PBEsol on rescaled r²SCAN geometries gives B trapped at a vacancy in V (Im-3m) (B next to 14 V) (remark: not checked against measurements; run without spin, though r2SCAN would give the crystal moments) an interstitial B–vacancy binding energy without zero-point correction (positive = attractive) of 2.51 eV and a zero-point-corrected vacancy binding energy E<sub>bind</sub> of interstitial B (ZPE from r2SCAN, positive when binding is favorable) of 2.57 eV.